Calculated properties

DFT (r2SCAN) gives Sc5Sn4 (P6_3/mcm, No. 193) a formation energy of -0.7 eV per atom.

DFT (r2SCAN) gives NiPt2 (P2_1/c, No. 14) a formation energy of -0.1 eV per atom.

DFT (r2SCAN) gives Yb2IrIn8 (P4/mmm, No. 123) a formation energy of -0.5 eV per atom.

r2SCAN+U predicts that Li3CrV4O8 (C2/m, No. 12) has a formation energy of -2.4 eV per atom.

r2SCAN+rVV10 predicts that Er6IrI10 (P-1, No. 2) has a formation energy of -1.5 eV per atom.

DFT (r2SCAN) gives LiC4PN4F2 (Pbcm, No. 57) a formation energy of -0.3 eV per atom.

DFT (r2SCAN) predicts that Hf4N3S (P63/mmc) has a formation energy of -1.8 eV per atom.

DFT (r2SCAN) gives VCu3Au12 (P4/mmm) a formation energy of 0.0 eV per atom.